First-principles data

slab model of the orthorhombic Pca21 ZrO2 (001) surface (free-standing, 6 cation layers), polar axis c, 1×2 cell, with 2 × (OH⁻ added on the positive face and H⁺ added on the negative face), doped with 1 Hf for Zr per 53 Å² cell, dopants in the outermost cation layer at the polarization's negative face by r2SCAN+rVV10 (remark: not checked against measurements) → layer-resolved mean bond-vector change on doping, cation layer 1 from the positive polar surface 0.00 Å, layer-resolved mean bond-vector change on doping, cation layer 2 from the positive polar surface 0.00 Å, layer-resolved mean bond-vector change on doping, cation layer 3 from the positive polar surface 0.00 Å, layer-resolved mean bond-vector change on doping, cation layer 4 from the positive polar surface 0.00 Å, layer-resolved mean bond-vector change on doping, cation layer 5 from the positive polar surface 0.01 Å, layer-resolved mean bond-vector change on doping, cation layer 6 from the positive polar surface 0.03 Å
8-cation-layer α-Al2O3(01-12) slab (corundum, R-3c) in vacuum, indexed on a 4.8 × 4.8 × 13.0 Å cell, 2×2 cell, bare, doped with 2 Mg for Al and 1 O vacancy per 97 Å² cell, dopants in the outermost cation layer by r2SCAN+rVV10 (remark: not checked against measurements) → average bond-vector change from doping in cation layer 1, counting from the doped side 0.23 Å, average bond-vector change from doping in cation layer 2, counting from the doped side 0.12 Å, average bond-vector change from doping in cation layer 3, counting from the doped side 0.03 Å, average bond-vector change from doping in cation layer 4, counting from the doped side 0.01 Å, average bond-vector change from doping in cation layer 5, counting from the doped side 0.00 Å, average bond-vector change from doping in cation layer 6, counting from the doped side 0.00 Å
slab model of the orthorhombic Pca21 ZrO2 (111) surface (free-standing, 6 cation layers), polar axis c, with 1 × (OH⁻ added on the positive face and H⁺ added on the negative face), doped with 2 Y for Zr and 1 O vacancy per 46 Å² cell, dopants in the outermost cation layer at the polarization's positive face by r2SCAN+rVV10 (remark: not checked against measurements; includes a lasting rearrangement of the host) → layer-resolved mean bond-vector change on doping, cation layer 1 from the positive polar surface 0.51 Å, layer-resolved mean bond-vector change on doping, cation layer 2 from the positive polar surface 0.12 Å, layer-resolved mean bond-vector change on doping, cation layer 3 from the positive polar surface 0.03 Å, layer-resolved mean bond-vector change on doping, cation layer 4 from the positive polar surface 0.01 Å, layer-resolved mean bond-vector change on doping, cation layer 5 from the positive polar surface 0.00 Å, layer-resolved mean bond-vector change on doping, cation layer 6 from the positive polar surface 0.00 Å
free-standing ZrO2 slab (parent phase: monoclinic P21/c, orientation: (-111), cation layers: 6), 2×1 cell, bare, doped with 2 Al for Zr and 1 O vacancy per 89 Å² cell, dopants in the middle layers by r2SCAN+rVV10 (remark: not checked against measurements) → average change in bond vectors upon doping, cation layer 1 counted inward from the surface, mean over both sides 0.04 Å, average change in bond vectors upon doping, cation layer 2 counted inward from the surface, mean over both sides 0.07 Å, average change in bond vectors upon doping, cation layer 3 counted inward from the surface, mean over both sides 0.20 Å